Simulation summary

Crystal  Symmetry  Case  Functional  Remark  ΔE relative to the P-3m1 configuration [meV per atom]
ZrTaCSn  P3m1, No. 156  33% unlike-species pairs, P3m1 ordering  BLYP  doubtful: it includes the strain energy of another functional's geometry  9.202
MgHf2Ni4Al  P312  -  GAM  doubtful: it includes the strain energy of another functional's geometry  0.084
CaCePd2As2  Pnnm  -  DFT-r2SCAN  doubtful: it includes the strain energy of another functional's geometry  4.132
ordered AgIn0.5Ga0.5O2  P312, No. 149  -  DFT-HSE06  doubtful: it includes the strain energy of another functional's geometry  -27.60
ZrSi3S8  P2/m, No. 10  -  HISS  doubtful: it includes the strain energy of another functional's geometry  -18.75
tin platinum telluride (SnPt3Te8)  C2/m, No. 12  -  DFT (LDA)  doubtful: it includes the strain energy of another functional's geometry  11.56
Zr3TaC2  Pm  -  DFT-PBEsol  doubtful: the cells may differ in a second way, such as a distortion that only some of them made, so their differences needn't come from the stated change  -0.340
ordered Al0.5Ga0.5N  R-3m, No. 166  -  DFT-HSE06  -  4.975